ordered Pd4Sn0.5Ge0.5 (C2/m) was studied in DFT-r2SCAN (remark: without LO-TO splitting), where its maximum zone-center phonon frequency (no LO-TO splitting) equals 252 cm-1. CuLa2N2 (I4/mmm) was studied in DFT-PBEsol, where its D(E) averaged from about 0.2 eV below to about 0.2 eV above EF equals 0.322 states/eV per atom, its Hill-averaged shear modulus GH equals 61.38 GPa, its polycrystalline Young's modulus (Hill) equals 156.0 GPa, its C11 equals 190.2 GPa, its C12 equals 89.40 GPa and its C13 equals 53.97 GPa. Within DD-r2SCANH+SOC, ordered K0.2Na0.8I (R-3m) is found to have a computed minimum vertical band gap of 5.809 eV. Within TASK, GeSe2 (R-3m) is found to have a D(E) averaged from about 0.2 eV below to about 0.2 eV above EF of 0.277 states/eV per atom and a mean magnitude of the group velocity on the Fermi surface of 3.891 10⁵ m/s. Within TM, TiHf4Sc (Amm2) (-1.2% biaxial strain in the (100) plane) is found to have a volume per atom of 20.9 A^3/atom. Within AM05, Ga3Ni3Ir3Mg2Li (Imm2) is found to have a computed band-gap energy of 0.00 eV. Within evGW0@r2SCAN, ordered In0.75Ga0.25P0.75As0.25 (Amm2) (+1% biaxial strain in the (001) plane) is found to have a computed band-gap energy of 1.22 eV. ScInGa2N4 (C2/m) (on the lattice of ScInAl2N4) was studied in DFT-HSE06, where its computed minimum vertical band gap equals 3.347 eV. Within CAM-B3LYP, SrO2 (Pna21) is found to have a computed band-gap energy of 9.02 eV. TaLaCa2O6 (C2/m) (+3.38% shear strain between [100] and [010]) was studied in DFT-r2SCAN, where its lowest q = 0 optical phonon frequency ν_opt (minus sign if imaginary) equals -33.54 cm-1, its ⟨ε∞⟩ equals 4.117 and its directionally averaged long-wavelength refractive index equals 2.029. Within DFT-r2SCAN, Cu2SiSe3 (Cc) is found to have a lowest q = 0 optical phonon frequency ν_opt (minus sign if imaginary) of 53.27 cm-1. Within DFT-PBEsol, ordered GaP0.8Sb0.2 (Imm2) is found to have a hole effective mass (harmonic mean over directions) of 0.272 m₀, a Hill-averaged shear modulus GH of 47.59 GPa, a polycrystalline Young's modulus (Hill) of 118.2 GPa, a Poisson's ratio (Voigt–Reuss–Hill average) of 0.241 and a theoretical Vickers hardness (Hv, empirical model) of 7.187 GPa. Within DFT-PBEsol, Y2NS (R3m) is found to have a D(E) averaged from about 0.2 eV below to about 0.2 eV above EF of 0.447 states/eV per atom, a mean magnitude of the group velocity on the Fermi surface of 3.790 10⁵ m/s, a Hill-averaged shear modulus GH of 81.86 GPa, a polycrystalline Young's modulus (Hill) of 201.8 GPa, a C11 of 221.5 GPa and a C12 of 74.61 GPa. GaAl4P4Bi (R3m) was studied in DFT-PBEsol, where its lowest q = 0 optical phonon frequency ν_opt (minus sign if imaginary) equals 31.49 cm-1. HgPbNa2Cl6 (R3) was studied in vdW-DF2, where its CBM effective mass equals 1.52 m₀. Within DFT-HSE06, NbCo2Si2 (I4/mmm) (remark: without LO-TO splitting) is found to have a maximum zone-center phonon frequency (no LO-TO splitting) of 561 cm-1. Within DFT-PBEsol, ZrSi3C4 (P-4m2) (remark: doubtful: the cell is unstable against strain in DFT) is found to have a C11 of 403.3 GPa, a C12 of 41.13 GPa, a C13 of 131.8 GPa, a C33 of 330.3 GPa and a C44 of -60.82 GPa. Within DFT-HSE06, PdY2Te (R-3m) is found to have a D(E) averaged from about 0.2 eV below to about 0.2 eV above EF of 0.520 states/eV per atom and a mean magnitude of the group velocity on the Fermi surface of 3.871 10⁵ m/s. Within B3PW91, Al3NP2 (P3m1) (at 20 GPa) is found to have a computed band-gap energy of 1.19 eV. In2ZnLi2Se4S (Cm) was studied in PET-OMat-S+D3(BJ) (machine-learned potential), where its volume per atom equals 24.2 A^3/atom. Within WC, AlSnInSc (Pmmm) (remark: doubtful) is found to have a mean magnitude of the group velocity on the Fermi surface of 5.879 10⁵ m/s. Within DFT-PBEsol, BiPtLaO6 (P312) is found to have a C33 of 141.3 GPa, a C44 of 56.81 GPa, a Poisson's ratio (Voigt–Reuss–Hill average) of 0.338, a vL (polycrystal) of 4.910 km s⁻¹, a polycrystalline transverse sound velocity of 2.428 km s⁻¹ and a θD from elastic constants of 332.9 K. Within mBEEF, RhCoMnHf (F-43m) is found to have a magnetic moment of 1.30 Bohr magnetons per atom. VGeO4 (I-4) (-3% uniaxial strain along [001]) was studied in DFT-r2SCAN, where its magnetic moment equals 0.17 Bohr magnetons per atom.